Calculated properties

When PtSi₃₉ (space group I4̄) (element: Pt) is calculated with PET-MAD, harmonic, on a structure that the potential relaxed and DFT didn't, the rms displacement of Pt along one axis at 298 K from a machine-learned potential is 0.082 angstrom.